DFT results

Crystal; Space group; System; Functional; Average outward breathing displacement of the defect's nearest neighbours [angstrom]; Greatest distance moved by any host atom [angstrom]
Cu2NF; P-4m2; neutral N vacancy, 32-atom cell; DFT (PBE); -0.208; 0.554
ordered Ca₀.₅Sr₀.₅F₂; R3̄m, no. 166; neutral vacant calcium site, 24-atom cell; DFT (PBEsol); 0.186; 0.200
ScSi₂TaO₈; I4̄m2, no. 119; neutral vacant silicon site (site 1 of 2), 36-atom cell; DFT (PBE); -0.281; 0.612
In₃N₂As; P6₃mc, no. 186; neutral arsenic antisite on the indium site (next to 4 N), 36-atom cell; DFT (PBE); -0.030; 0.239
ordered Ge₀.₂Si₀.₈; Imma, no. 74; neutral silicon antisite on the germanium site, 30-atom cell; DFT (r2SCAN); -0.034; 0.034
TiMoAl₄; Amm2, no. 38; neutral vacant titanium site, under -1% of biaxial strain in the (010) plane (on the ordered crystal's own axes), 36-atom cell; DFT (PBEsol); -0.032; 0.196
Mg₂ZnO₃; P2/m, no. 10; neutral vacant magnesium site (site 1 of 3), 24-atom cell; DFT-LDA; 0.107; 0.122
HfZr₃CN₃; Pmmm, no. 47; neutral vacant hafnium site, 32-atom cell; DFT (r2SCAN); 0.131; 0.145
omega-WB₂; -; neutral vacant boron site (site 1 of 3), 48-atom cell; DFT (r2SCAN); 0.006; 0.067
Sc₂Y₂AlN₅; R3m, no. 160; neutral vacant yttrium site (site 1 of 2), 30-atom cell; DFT (PBEsol); 0.163; 0.171
cattierite (CoS₂); -; neutral vacant cobalt site, 24-atom cell; DFT (PBEsol); 0.034; 0.070
IrMoO₅; Amm2, no. 38; neutral vacant oxygen site (next to 1 Ir and 1 Mo), under +1.2% of biaxial strain in the (001) plane (on the ordered crystal's own axes), 28-atom cell; DFT (PBEsol); 0.038; 0.484
ordered Hf₀.₅Zr₀.₅C; R3̄m, no. 166; neutral vacant hafnium site, 28-atom cell; DFT (PBE); 0.123; 0.124
ordered TiSi₀.₅Ge₀.₅; Pmmm, no. 47; neutral vacant silicon site, 32-atom cell; DFT (PBEsol); -0.020; 0.100
Li₂FeCl₄; Cmmm, no. 65; neutral chlorine antisite on the lithium site, 28-atom cell; DFT (PBEsol); 0.053; 3.705
NbWSSe3; P3m1; neutral Se vacancy (site 1 of 3), 24-atom cell; PBE+D3(BJ); -0.071; 0.089
ordered CsCl₀.₅I₀.₅; R3̄m, no. 166; neutral iodine antisite on the chlorine site, 28-atom cell; DFT-LDA; 0.227; 0.250
ThSiS; I4/mmm, no. 139; neutral vacant thorium site, 30-atom cell; DFT (r2SCAN); 0.053; 0.139
In₂Al₂N₃P; Cm, no. 8; neutral aluminum antisite on the phosphorus site, 32-atom cell; DFT (PBEsol); 0.105; 0.244
ordered SnS₁.₇₅Se₀.₂₅; R3m, no. 160; neutral selenium antisite on the sulfur site (site 3 of 3), 24-atom cell; DFT-LDA; 0.014; 0.021
NaNCO; R3m, no. 160; neutral vacant nitrogen site, 32-atom cell; DFT (PBE); -0.400; 0.401
In₃Al₃P₄As₂; Cm, no. 8; neutral aluminum antisite on the indium site (next to 4 P), 36-atom cell; DFT (PBEsol); -0.136; 0.140
ordered WSe₁.₅Te₀.₅; P1̄, no. 2; neutral vacant selenium site (site 3 of 3), 24-atom cell; rev-vdW-DF2; -0.098; 0.118
ferroelectric LiNbO3; R3c; neutral Nb vacancy, 40-atom cell; DFT (PBEsol); 0.311; 0.639